1. AuSbS (P2₁3): r²SCAN formation energy -0.1 eV atom⁻¹
2. Na₃Ca₂ReO₆ (C2/m): r²SCAN formation energy -2.3 eV atom⁻¹
3. Rb2YAcO4 (P2/m): r²SCAN formation energy -2.8 eV atom⁻¹
4. Tl2NiPt3Se6 (P-3m1): r²SCAN formation energy -0.5 eV atom⁻¹
5. YMg₃Pt₂ (C2/m): r²SCAN formation energy -0.8 eV atom⁻¹
6. Fe4Rh5Ir4 (I4/m): r²SCAN formation energy -0.1 eV atom⁻¹
7. RbNa2In3I6 (C2/m): r2SCAN+rVV10 formation energy -1.0 eV atom⁻¹
8. Ag₄RhF₇ (C2/m): r²SCAN formation energy -1.3 eV atom⁻¹
9. Er₂OBr₃ (C2/m): r2SCAN+rVV10 formation energy -2.6 eV atom⁻¹
10. C₁₂H₁₂N₁₀NiO₄S₂ (P-1): r2SCAN+rVV10 formation energy -0.2 eV atom⁻¹
11. Y4P2Te (R-3m): r2SCAN+rVV10 formation energy -1.5 eV atom⁻¹
12. La₄NSe₂S (P2/m): r2SCAN+rVV10 formation energy -2.1 eV atom⁻¹
13. LaPt2Al2 (P4/nmm): r²SCAN formation energy -1.2 eV atom⁻¹
14. MgSnVF₆ (P-31c): r2SCAN+U formation energy -3.0 eV atom⁻¹
15. Fr4PuO5 (I4): r2SCAN+rVV10 formation energy -2.1 eV atom⁻¹
16. Y₂RhTe (R3m): r2SCAN+rVV10 formation energy -1.1 eV atom⁻¹